Computed values

crystal; symmetry; system; theory; remark; result
Ga5YN6; #156; -; DFT-PBE; doubtful: the cell is unstable against strain in DFT; "stiffness matrix element C11 267.8 GPa; stiffness matrix element C12 91.50 GPa; stiffness matrix element C13 81.07 GPa; stiffness matrix element C33 311.0 GPa; stiffness matrix element C44 -52.92 GPa"
MoCoSi; #216; (001) in-plane biaxial strain of -3%; DFT-PBEsol; -; "DOS near EF (about ±0.2 eV) 1.360 states/eV per atom; avg. Fermi velocity vF 1.905 10⁵ m/s; spin polarization near EF 25.36 %; largest single-site spin moment (m_max) 0.262 μB; total energy per atom referenced to zero strain 28.82 meV/atom; mean in-plane stress σ∥ (positive = tensile) -11.10 GPa"